compound; system; functional; remark; result
interstitial H in amorphous In-Ga oxide (In:Ga = 1:2); mean over samples; r²SCAN; "a learned potential made the glass; the activation energy is too high, to judge by measurements"; long-range migration barrier from the deepest site (charge +1) 1.37 eV
decomposition of surface-bound OCHNCHO to surface-bound OCHNCO and hydrogen adatom on Cu(111); -; rev-vdW-DF2; -; "C-H distance in the transition state (breaking bond) 1.70 Å; magnitude of the transition state's imaginary frequency (rigid slab) 656 cm-1; net Bader charge on the adsorbate in the transition state -0.78 e; zero-point correction to the forward barrier -0.21 eV"
amorphous phase of In-Ga-Zn-O with 1:1:2 cation stoichiometry; "O atom (bonded to 4 Zn; 2.49 Å from the defect) at an O vacancy holding two H (charge +2; as one H on metal and a hydroxyl; the missing O was bonded to 1 In and 3 Zn; nearest metals Zn at 2.0 Å, Zn at 2.0 Å, In at 2.1 Å, Zn at 2.4 Å and Zn at 3.6 Å)"; r²SCAN; "not checked against measurements; a learned potential made the glass; without the cell's charged background, about 0.2 eV higher per unit of positive charge; with the core hole its sign may differ"; "initial-state O 1s binding-energy shift (relative to its element's mean in the defect-free film) 0.78 eV; initial-state O 1s binding-energy shift (relative to the same atom without the defect) 0.78 eV"
gas-phase dissociative electron attachment e⁻ + MoCp(NH2) → Mo(NH2) + Cp⁻; -; r2SCAN-D4//ωB97X-D3(BJ); "not checked against measurements; a structure keeps a stray imaginary mode"; thermochemical threshold energy at 0 K 1.89 eV